Calculations on the reaction C4H10N* → C4H9* + HN* at a full inhibitor layer of butylamine (bound by BuNH2 → C4H10N* + ½ H2; 6.1 per nm²) on clean (111) surface of copper (1.48 nm² supercell) with optB88-vdW//r2SCAN+rVV10 (remark: r2SCAN+rVV10 missed its lab check on layers' densities and losses; the products may lie far above their lowest places) yield an energy change of reaction, with the products still adsorbed of 1.63 eV. With rev-vdW-DF2//r2SCAN+rVV10, we obtain for a neutral Ge atom on Si's site in Si(001)-(2×1):Br (2.36 nm² surface cell) (remark: r2SCAN+rVV10 missed its lab check) an E_seg, 9th → 6th layer (negative if favorable) of 0.00 eV. Calculations on the reaction CH2CH* → CH2* + CH* on Si-terminated MnP-type RhSi(011) (axes b < a < c) with r2SCAN+rVV10//rev-vdW-DF2 (remark: the same calculation in rev-vdW-DF2 missed its lab check) yield a barrier height from the adsorbed reactant to the transition state of 1.60 eV. With r2SCAN meta-GGA, we obtain for an O atom (bonded to 1 In, 2 Ga and 1 Zn; 2.97 Å from the defect) at an O vacancy holding one H (charge -1; as H on metal; the missing O was bonded to 1 In, 1 Ga and 2 Zn; nearest metals In at 1.4 Å, In at 2.1 Å, In at 2.1 Å, Zn at 3.0 Å and Ga at 3.4 Å) in In-Ga-Zn oxide (amorphous, 4:2:3 metal atomic ratio) (remark: not checked against measurements; a learned potential made the glass; metals trap two of the electrons, and in HSE06 such forms are almost never as stable as charge +1; without the cell's charged background, about 0.2 eV higher per unit of positive charge; with the core hole its sign may differ) an initial-state O 1s core-level binding energy shift relative to the O average in the defect-free film of 0.89 eV and an initial-state chemical shift of the O 1s XPS binding energy from the same atom's defect-free value of -0.08 eV. Calculations on the CH3N(CH3)CHC adsorbate on the Al/Ni-terminated NiAl(110) facet with r2SCAN+rVV10//rev-vdW-DF2 (remark: the same calculation in rev-vdW-DF2 missed its lab check) yield a formation energy taking CH4(g), NH3(g) and H2(g) as reference states of 4.46 eV. With optB88-vdW//rev-vdW-DF2, we obtain for the reaction MoF* + H* → Mo* + HF* on Mo/Si-terminated tetragonal MoSi2(110) (remark: this method puts whole depositions too far uphill) an energy of reaction with all species adsorbed separately of 1.79 eV. Calculations on PrAlO3 perovskite (space group R-3c, zero stress, pseudocubic axes with a ≤ b ≤ c) with r2SCAN+rVV10 yield an a of 3.761 Å, a lattice parameter b of 3.762 Å, a lattice parameter c of 3.762 Å and a V/f.u. of 53.23 Å³. Calculations on an adlayer of atomic C on Ni/Si-terminated NiSi(111) (1.16 nm² cell) with rev-vdW-DF2 (remark: the surface itself rearranges; at best metastable in rev-vdW-DF2; lies above a mixture of thinner and denser layers in rev-vdW-DF2) yield a Φ at 12.1 adsorbates per nm² of 4.83 eV and an average net Bader charge on each adsorbate at 12.1 nm^-2 of -2.12 e. With r2SCAN-D4//ωB97X-D3(BJ), we obtain for the gas-phase dissociative electron attachment e⁻ + AsH(SiH3) → As(SiH3) + H⁻ (remark: not checked against measurements) a thermochemical reaction threshold ΔE(0 K) of 2.24 eV. Calculations on an In atom (bonded to 5 O; 3.11 Å from the defect) at interstitial H (charge +1; as a hydroxyl; nearest metals Ga at 2.3 Å, Zn at 2.5 Å, Zn at 2.9 Å, In at 3.0 Å and In at 3.1 Å) in In-Ga-Zn oxide (amorphous, 2:2:1 metal atomic ratio) with HSE06 on r2SCAN geometries (remark: such values missed their lab check, which had only other elements; a learned potential made the glass; the sign means little, as η is near 1) yield a ¹¹⁵In nuclear quadrupole coupling constant (C_Q) of -149 MHz. Calculations on the Cl_i defect in ferroelectric lithium tantalate (μ_i = μ_i(pure element) for every species) with HSE06 hybrid DFT (remark: a lower state may be missing; an unsure finite-size correction; not checked against measurements) yield an energy of formation for net charge +5 with the electron chemical potential at the VBM of -4.09 eV. With rev-vdW-DF2, we obtain for CHCHCHCC(ads) on Al-terminated CuAl2(001), θ phase a shortest C-Al distance (adsorbate C, surface Al) of 1.98 Å, a shortest C-Cu distance (adsorbate C, surface Cu) of 2.07 Å, a d_max(C-C) within the adsorbate of 1.48 Å and a length of the C–H bond in the adsorbed state of 1.10 Å.